Simulation summary

At the MEAM (force field) level, the Mn-Fe-Co-Ni compound Mn₂Fe₄CoNi₅ [Pmm2] (uniaxial strain ∥ [010]: +1%) shows a strain-induced change in total energy of 0.603 meV/atom and a uniaxial normal stress (compression negative) of 1.696 GPa.

According to GFN1-xTB (tight binding), GaP (gallium phosphide) [R3̄m] (under +4.5% shear between [112̄0] and [11̄00]) has a strain-induced change in total energy of 4.543 meV/atom and a shear stress of 1.397 GPa.

According to r2SCAN-L, Mg₂Hg₄SSe₅ [P3m1] ((0001)-plane biaxial strain: -1%) has a strain-induced change in total energy of 1.285 meV/atom and an average in-plane stress (tensile positive) of -0.723 GPa.

According to PET-OMat-S+D3(BJ) (machine-learned potential), Nb2Os3Sn2 [R3m] (-2% uniaxial strain along [0001]) has a strain-induced change in total energy of 5.416 meV/atom and a uniaxial normal stress (compression negative) of -5.040 GPa.

At the SevenNet-l3i5 (machine-learned potential) level, the Cd-In compound Cd₃In [Pm3̄m] ((001)-plane biaxial strain: +0.8%) shows a strain-induced change in total energy of 0.117 meV/atom and an average in-plane stress (tensile positive) of 0.098 GPa.

At the GGA-PBEsol level, Y₄HfZr₃O₁₄ (yttrium hafnium zirconium oxide) [R3̄m] ((0001)-plane biaxial strain: +1.5%) shows a strain-induced change in total energy of 5.350 meV/atom and an average in-plane stress (tensile positive) of 4.517 GPa.

At the PET-OMat-S (machine-learned potential) level, the Ni-Ag-Sn compound Ni₃Ag₃Sn₂ [P4mm] ((001)-plane biaxial strain: -2.4%) (remark: doubtful: it relaxed to a cell whose proportions differ from the given one's by over 8%) shows a strain-induced change in total energy of 4.219 meV/atom and an average in-plane stress (tensile positive) of -2.044 GPa.

At the TPSS level, Mg6Si2NF [Fm-3m] (+0.8% biaxial strain in the (111) plane) shows a strain-induced change in total energy of 0.849 meV/atom and an average in-plane stress (tensile positive) of 1.161 GPa.

At the PET-MAD-S 1.6 (machine-learned potential) level, the Mg-Au-Ga compound Mg₂Au₂Ga [Immm] ((010)-plane biaxial strain: +3%) shows a strain-induced change in total energy of 10.88 meV/atom and an average in-plane stress (tensile positive) of 3.086 GPa.

According to EAM (force field), the Ag-Au compound Ag₅Au₂ [C2/m] ((100)-plane biaxial strain: -2%) has a strain-induced change in total energy of 5.797 meV/atom and an average in-plane stress (tensile positive) of -2.813 GPa.

At the PET-OMat-S (machine-learned potential) level, La₂NiAl₄Ge₂ (lanthanum nickel aluminum germanide) [I4/mmm] ((100)-plane biaxial strain: +2.4%) shows a strain-induced change in total energy of 10.94 meV/atom and an average in-plane stress (tensile positive) of 3.521 GPa.

According to MACE-MPA-0 (machine-learned potential), NbPt5Zn2 [I4/mmm] (-2% biaxial strain in the (001) plane) has a strain-induced change in total energy of 10.39 meV/atom and an average in-plane stress (tensile positive) of -5.707 GPa.